Computed values

Crystal  Case  Method  Remark  net N loading per cycle at T = 400 °C [atoms/nm²]  net Ti loading per cycle at T = 400 °C [atoms/nm²]
thermal atomic layer deposition of TiN from TiI4 followed by NH3 on the mixed N/Ti-terminated TiN(100) surface  doses: 10 Pa for 2 s then 100 Pa for 10 s, with 5 s purges  a mean-field microkinetic model on rev-vdW-DF2 (worse than guessing on published processes)  this model missed its lab check; the model lacks some of a nitride's states, so a lack of growth may be false; no growth of TiN; that may be false, as this functional puts deposition too far uphill  0.00  0.00